{"formula": "L10 MnAl", "case": "under biaxial strain of -2.4% in the (110) plane, other dimensions fixed", "xc": "PBEsol+DMFT", "highest long-lived on-site d-electron moment in the paramagnetic (PM) phase [μ_B]": 2.331, "max. instantaneous d moment [μ_B]": 2.806}
{"formula": "Br1 Cs1 F2", "sg": "No. 166", "case": "-0.75% biaxial strain parallel to (0001)", "xc": "PBEsol", "energy relative to the unstrained structure [meV atom⁻¹]": 0.213, "half-trace of the in-plane stress tensor (compression negative) [GPa]": -0.199}
{"formula": "Mo3 Se12 W1", "sg": "No. 2", "xc": "HSE06", "cell volume per atom [Å³/atom]": 22.6}
{"formula": "Ag1 Al1 Mg2 Se4", "sg": "No. 121", "xc": "LDA", "E_f [eV/atom]": -0.88}
{"formula": "Ag1 Cu1 La4 Mg6", "sg": "No. 42", "xc": "HSE03", "theoretical band gap [eV]": 0.00}
{"formula": "La2 O5 S2 Zr2", "sg": "No. 139", "case": "pressure: 6 GPa", "xc": "r2SCANh+SOC", "theoretical lowest direct band-gap energy E_dir [eV]": 3.125}
{"formula": "HfCo2Ag", "sg": "P4/mmm", "xc": "PBEsol", "frequency of the lowest Γ-point optical mode (negative values denote imaginary frequencies) [cm^-1]": 122.3}
{"formula": "Cd1 Rh1 Ru1 Sn1", "sg": "No. 216", "xc": "SOGGA11", "average DOS within approximately ±0.2 eV of the Fermi level [states/eV per atom]": 0.375, "mean Fermi speed [10⁵ m/s]": 6.301, "G_VRH [GPa]": 65.34, "Hill-averaged Young's modulus [GPa]": 171.4, "stiffness matrix element C11 [GPa]": 224.7, "stiffness matrix element C12 [GPa]": 115.0}
{"formula": "Ge1 Pb4 Sn3", "sg": "No. 3", "xc": "r2SCAN", "remark": "without LO-TO splitting", "ω_max(Γ) [cm^-1]": 188}
{"formula": "LiAg4Br5", "sg": "I4/m", "xc": "HSE06", "theoretical band gap [eV]": 2.32}
{"formula": "Hg4 S1 Se3", "sg": "No. 8", "xc": "PBEsol", "cell volume per atom [Å³/atom]": 28.0}
{"formula": "As1 Bi1 Ca4 O1", "sg": "No. 107", "xc": "PBEsol", "remark": "doubtful", "ε(0)": 20.8}
{"formula": "Bi1 Lu1 O4", "sg": "No. 15", "xc": "r2SCAN", "cell volume per atom [Å³/atom]": 12.7}
{"formula": "Br6 In1 K2 Tl3", "sg": "No. 5", "case": "+1.5% biaxial strain parallel to (001)", "xc": "r2SCAN", "longest Br bond length in the first coordination shell [Å]": 3.387, "strain along the (001) plane normal [%]": -2.199}
{"formula": "Hf2 Mo1 Pt1", "sg": "No. 225", "xc": "HSE06", "average DOS within approximately ±0.2 eV of the Fermi level [states/eV per atom]": 0.260, "mean Fermi speed [10⁵ m/s]": 4.188}
{"formula": "C2 Hg1 N2 Se2", "sg": "No. 14", "xc": "HSE06+D3", "a [Å]": 6.115, "cell length b [Å]": 4.319, "cell length c [Å]": 12.00, "ρ_calc [g/cm³]": 4.306, "avg. NN distance r_NN [Å]": 1.540, "β (conventional cell) [°]": 92.17}